According to r2SCAN+rVV10, a (1 1 0)-oriented surface of AgAlTeS [I2<sub>1</sub>2<sub>1</sub>2<sub>1</sub>, orthorhombic] (AgAlTe<sub>2</sub> termination above S, from the bulk band edges) has an E<sub>vac</sub> − E<sub>CBM</sub> of 4.22 eV. At the DFT-r2SCAN level, a (1 1 0)-oriented surface of CsOH·2H<sub>2</sub>O [Pca2<sub>1</sub>, orthorhombic] (2 H (out of OH<sub>2</sub>) termination above OH<sub>3</sub> (out of O<sub>2</sub>H<sub>4</sub>), a half-occupied layer of H, OH (out of O<sub>2</sub>H<sub>4</sub>), O (out of OH<sub>2</sub>) and OH, from the bulk band edges) shows an E<sub>vac</sub> − E<sub>CBM</sub> of 0.33 eV. According to DFT-r2SCAN, a (0 0 1)-oriented surface of FeMo<sub>3</sub>S<sub>4</sub> [P-1, triclinic] (Fe termination above S, from the bulk band edges) has an E<sub>vac</sub> − E<sub>CBM</sub> of 4.70 eV. At the r2SCAN+rVV10 level, the (001) surface of C10H14CdN4O4 [P-1] (ending in H over H and H, from the bulk band edges) shows an E<sub>vac</sub> − E<sub>CBM</sub> of 1.03 eV.